With rMS-RPBEl, we obtain for ZrTiTa4Mo6 in C2/m a density of states within about 0.4 eV of the Fermi level of 1.016 states/eV per atom.

Calculations on tetragonal Rh2PdAuNi4Ge4 in I4mm ((001) biaxial strain, ε = +0.8%) with DFT (PBEsol) yield a density of states within about 0.4 eV of the Fermi level of 0.326 states/eV per atom, an energy relative to the unstrained cell of 1.431 meV/atom and a mean in-plane stress, positive in tension of 2.100 GPa.